First-principles data

rev-vdW-DF2 gives orthorhombic PtPdSi2 in Pmc21, #26 (+2% uniaxial strain along [001], other dimensions held) a density of states within about 0.2 eV of the Fermi energy of 0.253 states/eV per atom, an E_strained − E_unstrained of 4.675 meV atom⁻¹ and a uniaxial tensile stress (negative in compression) of 4.736 GPa.
r2SCAN+rVV10 predicts that GeSiCSn in P3m1 has a density of states within about 0.2 eV of the Fermi energy of 0.042 states/eV per atom.